At the r2SCAN level, Ni4CaP3 (P4/mmm) shows a unscreened plasma energy of free electrons of 4.66 eV, a least unscreened plasma energy over polarisations of 4.03 eV, a lowest plasmon of 19.44 eV, a sunlight absorbed by an opaque piece of 45 %, a daylight through a 10 nm film of 38 % and a width of hyperbolic range of 0.00 eV.
At the r2SCAN level, ZrPtAl2 (Pnma) shows a unscreened plasma energy of free electrons of 1.71 eV, a least unscreened plasma energy over polarisations of 1.31 eV, a lowest plasmon of 17.80 eV, a sunlight absorbed by an opaque piece of 45 %, a daylight through a 10 nm film of 18 % and a width of hyperbolic range of 0.00 eV.
At the r2SCAN level, Mg2AgAl3 (P63/mmc) shows a unscreened plasma energy of free electrons of 5.60 eV, a least unscreened plasma energy over polarisations of 4.42 eV, a lowest plasmon of 13.22 eV, a plasmonic quality −ε1/ε2 at 633 nm of 0.84, a sunlight absorbed by an opaque piece of 23 % and a daylight through a 10 nm film of 14 %.
At the r2SCAN level, Cu4YAs2 (P42/mnm) shows a unscreened plasma energy of free electrons of 4.14 eV, a least unscreened plasma energy over polarisations of 3.94 eV, a lowest plasmon of 16.42 eV, a sunlight absorbed by an opaque piece of 50 %, a daylight through a 10 nm film of 22 % and a width of hyperbolic range of 0.00 eV.
According to r2SCAN, Ta3Mn (P4/mmm) has a unscreened plasma energy of free electrons of 6.17 eV, a least unscreened plasma energy over polarisations of 4.80 eV, a lowest plasmon of 22.12 eV, a sunlight absorbed by an opaque piece of 39 %, a daylight through a 10 nm film of 19 % and a width of hyperbolic range of 0.00 eV.
According to r2SCAN, AlAuPtTi (F-43m) has a unscreened plasma energy of free electrons of 4.54 eV, a lowest plasmon of 13.02 eV, a sunlight absorbed by an opaque piece of 47 %, a daylight through a 10 nm film of 32 % and a mean interband ε2 from 800 to 2500 nm of 32.
According to r2SCAN, ZnCo2MnC (P4/mmm) has a unscreened plasma energy of free electrons of 4.21 eV, a least unscreened plasma energy over polarisations of 3.30 eV, a lowest plasmon of 16.50 eV, a sunlight absorbed by an opaque piece of 47 %, a daylight through a 10 nm film of 27 % and a width of hyperbolic range of 0.00 eV.
According to r2SCAN, CoPtZn2 (Fm-3m) has a unscreened plasma energy of free electrons of 5.49 eV, a lowest plasmon of 13.98 eV, a plasmonic quality −ε1/ε2 at 633 nm of 0.80, a sunlight absorbed by an opaque piece of 32 %, a daylight through a 10 nm film of 28 % and a mean interband ε2 from 800 to 2500 nm of 43.